First-principles data

4H-silicon carbide in No. 186, substitutional vanadium impurity at the Si site neighboring a substitutional Be impurity at the Si site, 4H polytype, charge 0, spin 1/2, on the hexagonal site of Si and the quasi-cubic site of Si, about C1 symmetry, nucleus: V with 4 C at 1.85 to 1.97 Å, part of the defect, 4.45 Å from the atom with the most spin by DD-PBE0 on HSE06 geometries (remark: transition-metal guests' couplings missed their lab check) → isotropic ⁵¹V hyperfine coupling a -0.18 MHz, axial ⁵¹V hyperfine coupling b (A∥ = a + 2b) 1.74 MHz